First-principles data

We ran ωB97X-D3(BJ) on the precursor complex in the gas-phase ligand metathesis of TiH2I2 with AlH3 giving TiH3I and AlH2I (in the singlet electronic state) and found that its Ti–I distance (bond broken in the reaction) is 2.53 Å, its Mayer bond order of the reaction's scissile Ti–I bond is 1.23, its Al–H distance (bond broken in the reaction) is 1.70 Å, its Mayer bond order of the reaction's scissile Al–H bond is 0.57, its Ti–H separation for the bond created by the reaction is 1.88 Å and its bond order (Mayer) of the Ti–H bond formed on going from reactants to products is 0.41.

When the gas-phase ligand-exchange reaction Ti(CH3)2I2 + Al(CH3)3 → Ti(CH3)3I + Al(CH3)2I is calculated with ωB97X-D3(BJ), the internuclear separation of the reacting Ti–I bond in the first reactant is 2.53 Å, the Mayer bond order of the reacting Ti-I bond in the first reactant is 1.17, the Hirshfeld atomic charge on titanium in reactant 1 is 0.37 e, the separation between the Al and C atoms of the second reactant's reacting bond is 1.96 Å, the Mayer bond index for the Al-C bond that reacts in the second reactant is 1.05 and the Al Hirshfeld charge (reactant 2) is 0.59 e.